According to HSE06 on r2SCAN geometries, an O atom (bonded to 1 In and 2 Ga; 2.77 Å from the defect) at an O vacancy holding one H (charge -1; as H on metal; the missing O was bonded to 1 In, 1 Ga and 2 Zn; nearest metals Zn at 1.8 Å, In at 2.0 Å, Ga at 2.2 Å, Zn at 2.3 Å and In at 3.4 Å) in melt-quenched amorphous InGaZnO4 (quench rate 270 K/ps) (remark: such values missed their lab check; a learned potential made the glass; it may ionize in a larger cell; metals trap two of the electrons, and in HSE06 such forms are almost never as stable as charge +1; includes a lasting rearrangement of the glass) has a quadrupole coupling C_Q of ¹⁷O of 5.86 MHz.
According to optB88-vdW//r2SCAN+rVV10, the reaction MoO2Cl2 → MoO2Cl* + Cl* at a full inhibitor layer of aniline (bound by aniline → C6H6N* + ½ H2; 1.9 per nm²), less one molecule per cell, on clean Ru(0001) surface (1.57 nm² cell) (remark: not checked against measurements) has a reaction energy (from the separated reactants to the adsorbed products) of -3.42 eV.
At the DD-r2SCAN level, a H_i-In_Sn pair in rutile tin dioxide (in its lowest form at each charge) (remark: not checked against measurements) shows a transition level above valence band (+1/0) of 0.88 eV, a pressure coefficient of the transition level's height above the valence band (+1/0) of -7 meV/GPa and a pressure coefficient of the transition level's depth below the conduction band (+1/0) of 61 meV/GPa.
According to DFT (r2SCAN), a Zn atom (bonded to 5 O; 3.61 Å from the defect) at an O vacancy holding two H (charge 0; as two H on metals; the missing O was bonded to 2 In, 1 Ga and 1 Zn; nearest metals Ga at 2.0 Å, In at 2.4 Å, Zn at 2.4 Å, In at 2.5 Å and In at 3.2 Å) in amorphous 4:1:1 indium-gallium-zinc oxide (remark: not checked against measurements; a learned potential made the glass; with the core hole its sign may differ) has an initial-state Zn 1s binding-energy shift (relative to its element's mean in the defect-free film) of -0.01 eV and an initial-state Zn 1s binding-energy shift (relative to the same atom without the defect) of -0.06 eV.
According to r2SCAN on HSE06 geometries, an Ag_i center in low quartz (silica) (charge +2, spin 1/2, about C2 symmetry, nucleus: O with 2 Si at 1.64 to 1.66 Å and 1 Ag at 2.41 Å, 2.41 Å from the atom with the most spin, mean of 2 alike) (remark: in a test radical the isotropic part was over 25% off the all-electron value) has an isotropic ¹⁷O hyperfine coupling a of -20.6 MHz and an axial ¹⁷O hyperfine coupling b (A∥ = a + 2b) of -10.9 MHz.
At the r2SCAN molecular dynamics level, one impact of a neutral 25 eV Ar atom on bare Si(100), with buckled dimers (p(2×2)) (incident along the normal, on a line that passes 1.79 Å from Si at the top and 0.84 Å from Si 1.4 Å below the top, slab at 0 K, depths below the host's highest atom, negative above it) (remark: one trajectory, not a mean) shows a distance from the projectile to its nearest atom (at 36.9 fs) of 1.75 Å, a distance from the projectile to its nearest atom (at 40.2 fs) of 1.79 Å, a distance from the projectile to its nearest atom (at 78.7 fs) of 2.07 Å, a distance from the projectile to its nearest atom (at 180.7 fs) of 3.35 Å, a distance from the projectile to its nearest atom (at 297.7 fs) of 3.39 Å and a distance from the projectile to its nearest atom (at 378.7 fs) of 3.97 Å.
According to DFT (PBEsol), the fcc Ir symmetric tilt GB (Σ = 25, GB plane (430), tilt axis [001]) (remark: the same calculation in r2SCAN missed its lab check) has a grain boundary energy of 1.925 J/m².
At the rev-vdW-DF2 level, cyclo[CH2CH2CH2CHCH2CH2CHCH] adsorbed on Al/Ir-terminated IrAl(110) shows a shortest bond from adsorbate C to surface Ir of 2.20 Å and a longest C-C bond length within the adsorbate of 1.54 Å.
According to a collision-limit estimate on PBE0-D3(BJ), the gas-phase reaction SiF3 → SiF2 + F (remark: not checked against measurements) has a log10 of an upper bound on the high-pressure rate constant in s⁻¹ (200 °C) of -31.4, a log10 of an upper bound on the high-pressure rate constant in s⁻¹ (300 °C) of -23.0 and a log10 of an upper bound on the high-pressure rate constant in s⁻¹ (400 °C) of -17.1.
According to transition-state theory on optB88-vdW//r2SCAN+rVV10, the reaction MoO2Cl2 → MoO2Cl* + Cl* at a full inhibitor layer of trichloro(propyl)silane (bound by Si(nPr)Cl3 → SiC3H7* + 3 Cl*; 2.0 per nm²) on bare Mo(110) (1.54 nm² cell, gas at 10 Pa) (remark: not checked against measurements; from a constrained structure, not a true saddle; the inhibitors move aside, over an unknown barrier; the top may be a constrained point on the way into the layer; with estimated vibrations) has a log10 of the rate constant of the reaction from the adsorbed state in s⁻¹ (400 °C) of 12.2.
According to r2SCAN+rVV10, H2S adsorbed on bare cubic TaN(100), distorted (coverage 0.65 per nm², intact) (remark: this method missed its lab check; the thin slab distorts; the surface is metastable, as it has a lower form; at best metastable, as a reacted form is lower in r2SCAN+rVV10) has an adsorption energy (negative if bound) of -0.85 eV.
According to transition-state theory on optB88-vdW//r2SCAN+rVV10 (no better than guessing on published processes), the initial uptake of pentakis(dimethylamido)tantalum with no inhibitor on pristine TiN(100) against an amorphous SiO2 surface carrying 4.1 OH groups per nm² (precursor at 10 Pa) (remark: r2SCAN+rVV10 missed its lab check on sticking probabilities; first steps on ideal surfaces, not a film's selectivity; one patch of a glass that a learned potential made; the limits are for a further step that takes 1 s or no time; the slab has a lower form; this approach missed its lab check on selectivity) has a lower limit of log10 of the uptake rate on TiN(100) over that on SiO2 (150 °C) of -3.9, a lower limit of log10 of the uptake rate on TiN(100) over that on SiO2 (250 °C) of -7.4, a lower limit of log10 of the uptake rate on TiN(100) over that on SiO2 (350 °C) of -9.7, a upper limit of log10 of the uptake rate on TiN(100) over that on SiO2 (150 °C) of 0.0, a upper limit of log10 of the uptake rate on TiN(100) over that on SiO2 (250 °C) of -2.6 and a upper limit of log10 of the uptake rate on TiN(100) over that on SiO2 (350 °C) of -3.6.